First-principles data

compound & symmetry & functional & result & expt. \\
\hline
HfV2CN2 & I4mm & MACE-MPA-0 (machine-learned potential) & elastic constant C44 98.84 GPa; Poisson's ratio (Hill average) 0.279; longitudinal speed of sound in a polycrystal 7.102 km/s; transverse speed of sound in a polycrystal 3.933 km/s; elastic Debye temperature 602.7 K & - \\
YLuV2O8 & I-4m2 & CHGNet 0.3.0 (machine-learned potential) & elastic constant C44 29.72 GPa; Poisson's ratio (Hill average) 0.359; longitudinal speed of sound in a polycrystal 5.837 km/s; transverse speed of sound in a polycrystal 2.738 km/s; elastic Debye temperature 385.7 K & - \\
ordered Cd0.75Hg0.25Se0.625Te0.375 & P3m1 & PBEsol & elastic constant C44 11.75 GPa; Poisson's ratio (Hill average) 0.366; longitudinal speed of sound in a polycrystal 3.213 km/s; transverse speed of sound in a polycrystal 1.478 km/s; elastic Debye temperature 158.7 K & - \\
CaAgCu & P4/nmm & MACE-MPA-0 (machine-learned potential) & elastic constant C44 24.48 GPa; Poisson's ratio (Hill average) 0.314; longitudinal speed of sound in a polycrystal 3.591 km/s; transverse speed of sound in a polycrystal 1.871 km/s; elastic Debye temperature 223.0 K & - \\
Zr4C2SbS & P-6m2 & PBEsol & elastic constant C44 124.4 GPa; Poisson's ratio (Hill average) 0.277; longitudinal speed of sound in a polycrystal 6.290 km/s; transverse speed of sound in a polycrystal 3.491 km/s; elastic Debye temperature 457.1 K & - \\
GaAl4N2P3 & I-4m2 & PET-OMat-S (machine-learned potential) & elastic constant C44 78.56 GPa; Poisson's ratio (Hill average) 0.270; Vickers hardness (empirical estimate) 8.757 GPa; longitudinal speed of sound in a polycrystal 7.723 km/s; transverse speed of sound in a polycrystal 4.333 km/s; elastic Debye temperature 569.1 K & - \\
TaW4 & I4/mmm & PET-OMAD-S (machine-learned potential) & elastic constant C44 110.2 GPa; Poisson's ratio (Hill average) 0.325; longitudinal speed of sound in a polycrystal 4.645 km/s; transverse speed of sound in a polycrystal 2.367 km/s; elastic Debye temperature 313.0 K & Ta0.20W0.80 (alloy, A2 (bcc), Im-3m): Debye temperature = 354 K (calorimetric, low-temperature limit) \\
Zr3Ti3CoSe2 & P-62m & SevenNet-0 (machine-learned potential) & elastic constant C44 44.01 GPa; Poisson's ratio (Hill average) 0.400; longitudinal speed of sound in a polycrystal 4.471 km/s; transverse speed of sound in a polycrystal 1.825 km/s; elastic Debye temperature 236.6 K & - \\